Within DFT-r2SCAN, the (100) facet of Rb3ReO5 in P-1, No. 2 is found to have an E_surf of 0.22 J/m².

Within r2SCAN+rVV10, the (20-1) surface of (NO)(B2F7) in P21 (remark: perhaps lowered by a distortion) is found to have an E_surf of 0.17 J/m².

Within r2SCAN+rVV10, the (131) facet of ScIn3Ti2Se10 in C2/m, No. 12 is found to have an E_surf of 0.43 J/m².

Within r2SCAN+rVV10, the (111) facet of baddeleyite-type NbON in P21/c, No. 14 is found to have an E_surf of 1.66 J/m².

The (116) facet of Zr3Co3CuSnBi2 in Imm2, No. 44 (spin-paired calculation) was studied in r2SCAN+rVV10 (remark: may be polar), where its E_surf equals 1.78 J/m².

The (31-2) facet of LiMg2Sc2AsS4 in C2/m, No. 12 was studied in r2SCAN+rVV10, where its E_surf equals 0.63 J/m².

The (010) facet of WMo in Cmmm, No. 65 was studied in DFT-r2SCAN, where its E_surf equals 3.27 J/m².

Within DFT-r2SCAN, the (0001) facet of Ba2LaAs2Br in P-3m1, No. 164 (remark: may be polar) is found to have an E_surf of 0.64 J/m².

The (010) facet of MnTi2O6 in Pnnm, No. 58 was studied in DFT-r2SCAN, where its E_surf equals 1.13 J/m².

Within DFT-r2SCAN, the (100) facet of cubic WC is found to have an E_surf of 0.91 J/m². In the lab, WC (P-6m2) shows a mean surface energy of 2.8 J/m².

Within DFT-r2SCAN, the (310) surface of ThOs4Sb12 in Im-3 is found to have an E_surf of 1.24 J/m².

Within r2SCAN+rVV10, the (10-12) facet of PaOs3B in P63/mmc, No. 194 is found to have an E_surf of 2.97 J/m².